Computed values

[DFT-LDA] Cu3Al [P63/mmc], neutral interstitial H atom, supercell size: 24 atoms: density of states within about 0.4 eV of the Fermi level = 0.284 states/eV per atom
[MACE-MPA-0 (machine-learned potential)] MnGaGe [P4/nmm], Sb dopant on a Ge site, 1 of 8 replaced: substitution energy = 0.53 eV
[DFT-LDA] Ag2Al [Cm], (010) face, 5.8 Å thin film: calculated band gap = 0.00 eV
[HSE03] orthorhombic CuGeO3, two-dimensional crystal, 2L (remark: not the ground state): net moment = 0.20 μB/atom